First-principles data

- NbW3 [No. 71], at a pressure of 8 GPa: AM05 calculated band gap 0.00 eV
- In4BAs3Sb2 [No. 8]: r2SCAN+rVV10 calculated band gap 0.00 eV
- AuPS2 [No. 8], [001] axis strained uniaxially by +1.6%: r2SCAN+D4 calculated band gap 0.59 eV
- ZnHfN2 [P3m1], +4.5% uniaxial strain along [0001], other dimensions held: r²SCAN calculated band gap 2.49 eV
- TaNbAsP [No. 25], (001) in-plane biaxial strain of -3%, no out-of-plane cell relaxation: DFT-LDA calculated band gap 0.00 eV
- Zr2Pt2GaBi [No. 122]: r2SCAN+rVV10 calculated band gap 1.09 eV
- magnesium selenide [No. 160], ε = +3% along [1-100], all other strain components zero: HISS calculated band gap 3.89 eV [observed: unstrained MgSe (zinc blende, F-43m): band gap 4.05 eV (300 K)]
- ordered Ge0.75Si0.25 [No. 115], at a pressure of 6 GPa: LAK calculated band gap 0.97 eV
- ordered Mg0.5Zn0.5O [No. 166]: HSE calculated band gap 4.44 eV [observed: Mg0.5Zn0.5O (alloy): band gap 4.5 eV (film, metastable solid solution)]
- orthorhombic cesium lead tribromide: r2SCANh+SOC calculated band gap 3.30 eV
- HfNbPd [P4/nmm]: SCAN calculated band gap 0.00 eV
- Y2SSe2 [Immm], +3% biaxial strain in the (100) plane: DD-r2SCANH calculated band gap 2.32 eV